DFT results

* gaseous W(NH2NH)(OH)F4: ωB97X-D3(BJ) molecular dipole moment 6.74 D
* gaseous W(NH2)Cl4: ωB97X-D3(BJ) molecular dipole moment 2.42 D
* gaseous GaMe2(PH3), name: dimethyl(phosphine)gallium: ωB97M-V without VV10//ωB97X-D3(BJ) molecular dipole moment 2.75 D
* gaseous InH2(hmds), hmds: bis(trimethylsilyl)amido: PBE0-D3(BJ) μ 0.37 D, HOMO energy, E_HOMO -6.75 eV, calculated frontier orbital energy gap 5.33 eV, vibrational zero-point energy 631.1 kJ/mol, standard molar entropy at 298 K 579 J/(mol K), wavenumber of the strongest IR-active mode in the harmonic approximation 980 cm⁻¹
* gaseous Al(SiH3), name: (silyl)aluminium: ωB97M-V without VV10//ωB97X-D3(BJ) molecular dipole moment 1.47 D
* gaseous MgCl: PBE0-D3(BJ) μ 3.41 D, HOMO energy, E_HOMO -5.79 eV, calculated frontier orbital energy gap 2.95 eV, vibrational zero-point energy 2.7 kJ/mol, standard molar entropy at 298 K 234 J/(mol K), wavenumber of the strongest IR-active mode in the harmonic approximation 452 cm⁻¹
* gaseous TeH(SiH3): PBE0-D3(BJ) μ 0.57 D, HOMO energy, E_HOMO -6.57 eV, calculated frontier orbital energy gap 5.69 eV, vibrational zero-point energy 82.1 kJ/mol, standard molar entropy at 298 K 298 J/(mol K), wavenumber of the strongest IR-active mode in the harmonic approximation 882 cm⁻¹
* gaseous RuH(acac)(CO)2, acac: acetylacetonate: ωB97X-D3(BJ) molecular dipole moment 3.61 D
* pair of neutral C and Al atoms in vacuum, lowest state identified, negative values mean the aluminum end is negative: scalar-relativistic r²SCAN dipole moment at a separation of 0.3 Å -2.00 D, dipole moment at a separation of 0.35 Å 0.94 D, dipole moment at a separation of 0.4 Å 1.44 D, dipole moment at a separation of 0.45 Å 1.76 D, dipole moment at a separation of 0.5 Å 1.93 D, dipole moment at a separation of 0.6 Å 2.08 D
* gaseous [TaF5]2: PBE0-D3(BJ) μ 0.00 D, HOMO energy, E_HOMO -12.50 eV, calculated frontier orbital energy gap 9.38 eV, vibrational zero-point energy 62.7 kJ/mol, standard molar entropy at 298 K 523 J/(mol K), wavenumber of the strongest IR-active mode in the harmonic approximation 697 cm⁻¹
* gaseous FeF2(CO)3, name: tricarbonyldifluoroiron: ωB97M-V without VV10//ωB97X-D3(BJ) molecular dipole moment 2.31 D
* gaseous Pt(acac)Cl, acac: acetylacetonate: ωB97X-D3(BJ) molecular dipole moment 5.16 D